Simulation summary

compound  system  theory  remark  Si-29 contact hyperfine constant [MHz]  ²⁹Si anisotropic hyperfine parameter b (with A∥ = a + 2b) [MHz]
diamond cubic Si  Au–Se complex (AuSi–SeSi), charge +2, spin 1/2, about Cs symmetry, nucleus: Si with 4 Si at 2.35 to 2.36 Å, 3.74 Å from the atom with the most spin  DD-PBE0 on HSE06 geometries  the isotropic part lacks core polarization  -8.82  -3.30
4H-SiC  complex formed by a S substitutional on C and a vanadium substitutional on Si, 4H polytype, charge 0, spin 3/2, on the quasi-cubic site of C and the quasi-cubic site of Si, about Cs symmetry, nucleus: Si with 4 C at 1.82 to 1.91 Å, 3.14 Å from the atom with the most spin, mean of 2 alike  DD-PBE0 on HSE06 geometries  the isotropic part lacks core polarization  -27.2  -0.73